Simulation summary

The (100) face of intermetallic PdAuAgIn in I-4m2 (film thickness 10.4 Å) was studied in r2SCAN+SOC, where its workfunction equals 4.41 eV.
A Hg-on-Au substitution in intermetallic Pd3AuZn4 in P4/mmm (substituted fraction x = 1/4) was studied in DFT-LDA, where its average DOS within approximately ±0.4 eV of the Fermi level equals 0.287 states/eV per atom.
Within HSE06+BSE, a sheet of RhSbSe4 in C2/m (1 monolayer) is found to have a binding energy E_b of the lowest-energy direct exciton of 0.534 eV.
Within HSE, a neutral Sc-on-Y antisite defect (site 2 of 2) in yttrium scandium aluminum nitride (Y3Sc2AlN6) in C2/m (supercell size: 36 atoms, reference: pure elements) (remark: doubtful: it includes the strain energy of another functional's geometry) is found to have a defect formation energy of -0.56 eV.
Within rVV10, a neutral vacancy on the Ga sublattice in calcium gallium germanide (Ca5GaGe2) in I4/mcm (supercell of 32 atoms) is found to have an average DOS within approximately ±0.4 eV of the Fermi level of 0.618 states/eV per atom.
A Ti-on-vanadium substitution in tantalum niobium vanadium carbide (Ta2Nb3VC3) in P3m1 (substituted fraction x = 1/4) was studied in GGA-PBEsol, where its average DOS within approximately ±0.4 eV of the Fermi level equals 0.496 states/eV per atom.
neodymium copper silicide (NdCuSi) in P6_3/mmc was studied in PBEsol+SOC, where its total magnetic moment per atom equals 1.05 μ_B/atom.
The (010) face of intermetallic Sr3Ir2Ga4 in C2/m (film thickness 8.9 Å) was studied in HSE, where its average DOS within approximately ±0.2 eV of the Fermi level equals 0.450 states/eV per atom.
A neutral Hf-on-Mo antisite defect in hafnium molybdenum nitride (Hf2MoN3) in P-6m2 (supercell size: 48 atoms, reference: pure elements) was studied in PET-OMat-S (machine-learned potential), where its defect formation energy equals -4.27 eV.
The (100) surface of BaAg2GaSn in P4/nmm (4.7 Å film) was studied in vdW-DF3-opt2, where its workfunction equals 3.49 eV.
intermetallic La4PtCu3 in Pmm2 was studied in r2SCAN+rVV10, where its average volume per atom equals 24.8 Å³ per atom.
Within SCAN+rVV10, AlIn4P2Sb3 in Cm (remark: doubtful: it includes the strain energy of another functional's geometry) is found to have a formation energy referenced to the Imm2 phases of In5P2Sb3 and Al5P2Sb3 of 10.89 meV atom⁻¹.